## diffusion of the pair of substitutional Cl and a vacancy on Ir sites in bulk CsCl-type IrAl
RPBE results
remark: not checked against measurements
migration activation energy: 4.41 eV

## bixbyite In2O3 exposing an adsorbate-free (111) plane, F atom (in F5Mo; bonded to Mo, and to In of the surface; F-Mo 2.07 Å, F-surface In 2.17 Å) of reacted MoF6 (split into F5MoO (with O from the slab, on In) and F (on In)), surface concentration Γ = 0.56 nm⁻²
PBEsol ΔSCF on r²SCAN+rVV10 geometries results
remark: not checked against measurements; other products may be lower
F 1s core-electron binding energy shift (ΔCEBE) relative to F bound to Mo in an isolated MoF6 molecule: -3.03 eV

## AlP (space group F-43m) doped with 7.6×10²⁰ cm⁻³ Te occupying 3.12% of the P sublattice, neutral dopants in a periodic supercell, undoped r2SCAN lattice parameters, without SOC
LAK on r²SCAN geometries results
remark: not checked against measurements
folding-corrected band slope dE/dk at the Fermi surface relative to the undoped band's: 1.02
unfolded spectral weight at the Fermi level: 89 %
proportion of the band's wavefunction weight on Te sites at E = EF: 3.1 %
fraction of the band on the replaced host atom prior to doping, at the Fermi surface: 1.4 %

## a-Si3N4 whose surface holds 4.3 F and 4.3 NH per nm², surface Si atom (bonded to 3 N, and to O of the adsorbate; 2.1 Å below the adsorbate-free surface's top heavy atom) beside reacted O2 (split into O (on N) and O (on Si)), surface concentration Γ = 0.86 nm⁻²
r²SCAN ΔSCF on r²SCAN+rVV10 geometries results
remark: its lab check passed, but had no case like this; one small patch, and a learned potential made the glass; the surface is metastable, as it has a lower form; other products may be lower
Si 2p3/2 core-level binding energy (CLBE, from the surface's pre-adsorption vacuum level, aligned to one measured peak): 106.70 eV
Si 2p3/2 BE shift from the substrate signal: -0.31 eV
initial-state component of the Si 2p3/2 binding energy shift with respect to the substrate line: -0.51 eV
final-state contribution to the Si 2p3/2 core-level shift relative to the substrate peak: 0.20 eV

## B diffusion along the coincidence interface of Ru(0001) with β-Si3N4(0001), domain-matched at 25:3 surface unit cells, 30° twist, Si3N4 carrying strains of 2.6% and 2.6%
GGA-PBEsol results
remark: the same calculation in r2SCAN missed its lab check; an idealized interface
E(substitutional B) − E(most stable B state there): 0.93 eV
relative energy of interstitial B, referenced to the most stable B state there: 0.00 eV

## gas-phase reaction Cu[MeC(NMe)2] + NH2 → Cu(CH3NC(CH2)NCH3) + NH3, Me-amd: N,N'-dimethylacetamidinate
transition-state theory with Eckart tunneling on r²SCAN-D4//ωB97X-D3(BJ) results
remark: not checked against measurements; overstated, as the saddle lies below the reactants; the pair may be trapped as a complex
log10 of the bimolecular rate constant in cm³/(molecule·s) at 100 °C (high-pressure limit): -9.2
log10 of the bimolecular rate constant in cm³/(molecule·s) at 200 °C (high-pressure limit): -9.4
log10 of the bimolecular rate constant in cm³/(molecule·s) at 300 °C (high-pressure limit): -10.0
log10 of the bimolecular rate constant in cm³/(molecule·s) at 400 °C (high-pressure limit): -10.6

## the reaction Ni(CH2CHCH2)2* → Ni(CH2CHCH2)* + CH2CHCH2* on Al/Ni-terminated NiAl(110) precovered with 2.1 CH2CHCH2 per nm², 0.94 nm² cell
optB88-vdW//rev-vdW-DF2 results
remark: the same calculation in rev-vdW-DF2 missed its lab check on clean surfaces' barriers
energy barrier for the surface reaction from the adsorbed initial state: 0.31 eV
energy of the activated complex relative to the reactant in the gas phase: -0.56 eV
transition-state destabilisation relative to the clean surface, both energies referenced to the gas (positive = less stable): 0.40 eV

## H interstitial near the interface between Al2O3 and In-terminated InAs(001), 1.0 Å into the InAs from interface 2, the lower cation-terminated (001) face of InAs against Al2O3, bonded to 1 O at charge +1, bonded to 1 In at charge -1
HSE06 results
remark: one site in one model; one charge is only metastable; not converged with the cell's size; its depth differs with its charge; this method missed its lab check
trap energy ET − EV for the +1/-1 transition, with respect to the InAs valence band: 1.46 eV
E_CBM(InAs) − ε(+1/-1): -1.21 eV
Fermi level above the amorphous Al2O3 VBM at which charge states +1 and -1 have equal formation energy: 3.28 eV
trap depth below the conduction band of amorphous Al2O3, +1/-1 transition: 2.15 eV

## H2O2-mediated Al–O bond scission in the Al2O3 model cluster AlF2(H2O)-OAl(OH)2(H2O) in water without cleavage of the etchant's O–O bond, explicit solvation by 3 further H2O, 1 mol dm⁻³ etchant, mechanism in which the metal first coordinates the new ligand
PBE0-D3(BJ)/SMD//B3LYP-D4 results
remark: this method missed its lab check; the metal has fewer neighbors than in many solids, so may react far more easily than its film; the metal may hold too few waters; ωB97M-V's barriers on metals are below measured ones; forms with a further bridge, which can be much lower, were left out
Δ‡G at 25 °C (greatest increase from the reactants or any preceding local minimum): 62.3 kJ mol⁻¹
log10 of the per-bond transition state theory rate in s⁻¹ at 25 °C in 1 M etchant: 1.9

## rutile TiO2 [P42/mnm], Y on Ti's site, charge 0, spin 1/2, about C1 symmetry, nucleus: O with 3 Ti at 1.94 to 2.00 Å, 2.76 Å from the atom with the most spin
r²SCAN on HSE06 geometries results
remark: the sign means little, as η is near 1
¹⁷O NQCC: 1.36 MHz

## chlorine loss from adsorbed SiClF3 (SiClF3* → SiF3* + Cl*) on the Ni/Si-terminated NiSi(010) slab with bulk axes b < a < c
rev-vdW-DF2 results
remark: this method missed its lab check
energy barrier for the surface reaction from the adsorbed initial state: 0.43 eV
energy of the activated complex relative to the reactant in the gas phase: 0.17 eV

## cubic zinc(II) selenide, point defect Ge_Zn, charge state q = 0
r²SCAN + T-matrix results
remark: not checked against measurements
frequency of the lowest phonon-scattering resonance, sharp or broad, determined from scattering phase shifts: 1.2 THz

## titanium disilicide [Fddd, #70], vanadium substitutional on Ti, Δμi ≤ 0 and vacancy E_f ≥ 0 as the only bounds on the rich limits, no limits from other compounds
PBEsol on r²SCAN geometries results
remark: not checked against measurements
defect formation energy of dissolved V, Ti-rich chemical potentials, bulk V reference: 0.30 eV
defect formation energy of dissolved V, Si-rich chemical potentials, bulk V reference: -1.71 eV

## non-crystalline InGaZnO4 with OH, rearranged, then with added HCl at an areal density of 3.4 nm⁻², recoil ejection of ZnCl from the surface, centre-of-mass kick of 5.227 eV on ZnCl along the outward normal, anchored by 2 Zn-O bonds, Zn 1.08 Å under the highest atom, 1.16 nm² cell, 0 K, one trajectory, fragment defined as the kicked atoms plus attached ligands, excluding any that came off
r²SCAN molecular dynamics results
remark: may be off, as the trajectory didn't conserve energy well; a learned potential made the glass
maximum decelerating force on the outgoing fragment: 2.88 eV/Å
rise of the departing fragment at the greatest force: 1.19 Å

## h-boron nitride [P6_3/mmc, #194], Be_B-N_B, at the measured lattice, charge 0, spin 1/2, about Cs symmetry, nucleus: N with 3 N at 1.34 to 1.40 Å, part of the defect and with the most spin
r²SCAN on HSE06 geometries results
remark: in a test radical the isotropic part was over 25% off the all-electron value
¹⁴N Fermi contact hyperfine constant: 43.8 MHz
dipolar hyperfine coupling T of ¹⁴N (A∥ = A_iso + 2T): 31.0 MHz

## AlAs(110) (clean surface), gain peak (mostly the symmetric C-H stretch of CH3 bonded to C) in the infrared difference spectrum (after less before, reacting groups only, field normal to the surface, 20 cm-1 line width) of the step AsH2C(CH3)3(g) → AsHC(CH3)3* + H* (at two bonded surface atoms (bare Al and bare As)), supercell cross-section 1.4 nm²
r²SCAN+rVV10 results
remark: not checked against measurements; the product may have lower forms
IR intensity increase ΔI per cell, as one line of the same peak height: 49 km/mol

## Al3Y [P63/mmc], interstitial O next to a vacancy of Y
GGA-PBEsol results
remark: not checked against measurements
formation energy above that of the most favorable O site, at the Al-rich extreme where the formation energy of a native defect falls to zero: 0.31 eV
formation energy above that of the most favorable O site, at the Y-rich extreme where the formation energy of a native defect falls to zero: 3.36 eV
defect formation energy relative to the lowest-energy O site, with chemical potentials halfway between their extremes: 1.84 eV

## fluorinated rutile SnO2(110), with 9.3 F per nm², top Sn atom (originally bonded to 5 O and 1 F) carrying 3 OiPr (the surface has 3 F fewer), 1.29 nm² cell
r²SCAN+rVV10 results
remark: a state may be metastable; sensitive to the slab's thickness
Bader charge on Sn: 2.47 e
total ligand charge from Bader analysis: -1.64 e
outward shift of the Sn atom: 1.44 Å
shortest bond length between the Sn atom and the surface: 2.14 Å
remaining surface coordination of the Sn atom, ligands excluded: 2

## chlorinated monoclinic HfO2(-111), with 2.3 terminal Cl and 6.9 bridging Cl per nm², O atom (bonded to H and C, and to Hf of the surface; donating an H bond to Cl) of intact adsorbed MeOH, surface concentration Γ = 0.76 nm⁻²
r²SCAN on r²SCAN+rVV10 geometries results
Bader effective charge of oxygen in the ground state: -1.25 e
QTAIM charge of O in the presence of the core hole, including the hole's charge: -0.79 e
number of electrons gained by the adsorbate on core-hole formation from Bader analysis, which overestimates the charge transfer: 0.20

## gas-phase dissociation Co(NH2)(iPr-amd)⁺ → Co(iPr-amd)⁺ + NH2, iPr-amd: N,N'-diisopropylacetamidinato
ωB97M-V//ωB97X-D3(BJ) results
remark: not checked against measurements; a ground state's spin is unsure
reaction energy for dissociation at 0 K: 2.33 eV

## aqueous Si–H oxidation of SiF3-H with H2SO5 as the oxidant, 3 extra explicit H2O, preassociated etchant at 1 mol/L, multistep oxidation
r²SCAN-D4/SMD//B3LYP-D4 results
remark: this method missed its lab check
Δ‡G at 25 °C (greatest increase from the reactants or any preceding local minimum): 50.1 kJ mol⁻¹
log10 of the Eyring rate constant per bond (s⁻¹) at 25 °C and 1 M preassociated etchant: 4.0

## reaction of the SiCN model cluster Si(CH2SiH3)(OH)2-NHSiH3 with two molecules of HF in water that breaks the Si–N bond, 3 additional explicit water molecules, 1 M preassociated etchant, associative pathway
ωB97M-V/SMD//B3LYP-D4 results
remark: this method missed its lab check
reactant-complex free energy at 25 °C, referenced to the free reactants: 20.0 kJ mol⁻¹
first transition-state free energy referenced to the reactants at infinite separation (silicon–fluorine bond formation, 25 °C): 40.6 kJ mol⁻¹
Gibbs free energy of the intermediate (adduct) relative to the separated reactants at 25 °C: -1.4 kJ mol⁻¹
ΔG_TS2 relative to the free reactants (Si-N breaking, T = 25 °C): -0.2 kJ mol⁻¹
relative free energy of the product complex (PC) at 25 °C, with the sum of the isolated reactants set to zero: -45.1 kJ mol⁻¹

## interstitial O near the interface of amorphous Al2O3 on amorphous In3GaZn2O8, 7.3 Å into the amorphous In3GaZn2O8 from interface 2, bonded to 1 In + 1 O + 1 Zn at charge +2, bonded to 2 In + 2 Zn at charge -2
r²SCAN results
remark: one site in one model; the glass itself may hold the carrier; the same calculation in HSE06 missed its lab check
Fermi level above the amorphous In3GaZn2O8 VBM at which charge states 0 and -2 have equal formation energy: 0.75 eV

## amorphous mixed oxide of indium, gallium and zinc in the atomic proportions 1:1:2, O atom (neighbours Zn at 1.96 Å (which has 4 O), Zn at 1.99 Å (3 O), Zn at 2.05 Å (4 O), In at 2.08 Å (6 O); 2.52 Å from the defect) at an O vacancy with one H 2.1 Å away (charge -1; as H on metal; the missing O was bonded to 2 Ga and 1 Zn; the metals nearest to the vacant site are Ga at 1.4 Å, Ga at 1.4 Å, Zn at 2.1 Å, In at 3.1 Å and Zn at 3.1 Å)
HSE06 on r²SCAN geometries results
remark: such values missed their lab check; a learned potential made the glass; metals trap two of the electrons, and in HSE06 such forms are almost never as stable as charge +1
C_Q (e²qQ/h) of ¹⁷O: -3.57 MHz
asymmetry parameter η of the electric field gradient tensor: 0.23